Calculated properties

Mg4ScPS4 in P42/m was studied in HSE06, where its magnetic moment equals 0.00 μB/atom.

Sr2AuO3 in C2/m was studied in r2SCAN, where its magnetic moment equals 0.00 μB/atom.

Within r2SCAN, ZrNiPb in F-43m is found to have a magnetic moment of 0.00 μB/atom.

Within r2SCAN, NiSiS in Pca21 is found to have a magnetic moment of 0.00 μB/atom.

Within PBE, LiScZrRu in F-43m is found to have a magnetic moment of 0.00 μB/atom.

Within r2SCAN, KSb2 in Fd-3m is found to have a magnetic moment of 0.00 μB/atom.

Ni2P3S in Pm was studied in r2SCAN, where its magnetic moment equals 0.00 μB/atom.

TaW2C in I4/mmm was studied in r2SCANh, where its magnetic moment equals 0.00 μB/atom.

Within r2SCAN+rVV10, RaZrS3 in I4/mcm is found to have a magnetic moment of 0.00 μB/atom.

Within r2SCAN+rVV10, GaSCl in Pnma is found to have a magnetic moment of 0.00 μB/atom.

LiMgNiSi in F-43m was studied in r2SCAN, where its magnetic moment equals 0.00 μB/atom.

La3SbN in Pm-3m was studied in r2SCAN+rVV10, where its magnetic moment equals 0.00 μB/atom.